Simulation summary

ZnSr, (001) thin film, thickness ≈ 12 Å, Si substituted for the outermost Zn / PBEsol / mean distance to the nearest neighbour: 2.851 Å / height between the outermost atoms: 9.659 Å
Sc2Ti2CBi2, (001) film, about 15 Å thick (on the ordered crystal's own axes), with La for the outermost Sc / PBEsol / mean distance to the nearest neighbour: 2.454 Å / height between the outermost atoms: 12.76 Å / distance from a replaced site to the nearest atom of the rest of the film: 2.597 Å
Pt$_4$Rh$_5$ (space group I4/mmm, no. 139), (001) facet, 5.8 Å thin film / r2SCAN / mean distance to the nearest neighbour: 2.660 Å / distance between the film's outermost nuclei: 3.778 Å / shortest distance between two atoms: 2.643 Å
RbSbO2 (space group C2/c), (001) surface, 4.7 Å film / HSE06 / mean distance to the nearest neighbour: 2.120 Å / distance between the film's outermost nuclei: 2.755 Å / shortest distance between two atoms: 1.865 Å
ordered PbSe$_{0.75}$Te$_{0.25}$ (space group P4/mmm, no. 123), (110) facet, 9.3 Å thin film / HSE06 / mean distance to the nearest neighbour: 3.006 Å / distance between the film's outermost nuclei: 6.425 Å / shortest distance between two atoms: 2.932 Å
Sr$_5$O$_4$ (space group I4/m, no. 87), (001) facet, 10.4 Å thin film / r2SCAN / mean distance to the nearest neighbour: 2.493 Å / distance between the film's outermost nuclei: 7.980 Å / shortest distance between two atoms: 2.451 Å
In$_3$Mg$_8$ (space group C2/m, no. 12), (100) facet, 9.6 Å thin film / r2SCAN / mean distance to the nearest neighbour: 3.049 Å / distance between the film's outermost nuclei: 8.569 Å / shortest distance between two atoms: 2.999 Å
HfNbCSn, (10$\bar{1}$0) thin film, thickness ≈ 8 Å, Ge substituted for the outermost Sn / PBEsol / mean distance to the nearest neighbour: 2.321 Å / height between the outermost atoms: 7.209 Å / distance from a replaced site to the nearest atom of the rest of the film: 2.704 Å
In$_2$Te$_3$ (space group R$\bar{3}$c, no. 167), (0001) facet, 10.0 Å thin film / r2SCAN / mean distance to the nearest neighbour: 2.955 Å / distance between the film's outermost nuclei: 6.903 Å / shortest distance between two atoms: 2.894 Å
Pd$_3$Ge (space group Pnma, no. 62), (010) facet, 11.6 Å thin film / r2SCAN / mean distance to the nearest neighbour: 2.414 Å / distance between the film's outermost nuclei: 10.62 Å / shortest distance between two atoms: 2.387 Å
Rh$_3$ZrY$_2$ (space group P$\bar{3}$m1, no. 164), (10$\bar{1}$0) facet, 8.2 Å thin film / r2SCAN / mean distance to the nearest neighbour: 2.746 Å / distance between the film's outermost nuclei: 6.964 Å / shortest distance between two atoms: 2.682 Å
NbRuCo (space group P63/mmc), (10-10) surface, 14.5 Å film / r2SCAN (remark: doubtful) / mean distance to the nearest neighbour: 2.464 Å / distance between the film's outermost nuclei: 13.31 Å / shortest distance between two atoms: 2.248 Å
Ga$_2$RhSc$_3$ (space group P4/mmm, no. 123), (110) facet, 4.6 Å thin film / r2SCAN / mean distance to the nearest neighbour: 2.751 Å / distance between the film's outermost nuclei: 2.653 Å / shortest distance between two atoms: 2.620 Å
NiCuSrF$_6$ (space group C2, no. 5), (100) facet, 8.1 Å thin film / HSE06 / mean distance to the nearest neighbour: 1.967 Å / distance between the film's outermost nuclei: 7.132 Å / shortest distance between two atoms: 1.859 Å
Al$_3$NiCo (space group Imm2, no. 44), (010) facet, 7.3 Å thin film / PBEsol / mean distance to the nearest neighbour: 2.406 Å / distance between the film's outermost nuclei: 5.673 Å / shortest distance between two atoms: 2.357 Å
FeYGe$_2$ (space group R$\bar{3}$m, no. 166), (11$\bar{2}$0) facet, 4.0 Å thin film / PBEsol (remark: not the ground state) / mean distance to the nearest neighbour: 2.519 Å / distance between the film's outermost nuclei: 2.449 Å / shortest distance between two atoms: 2.381 Å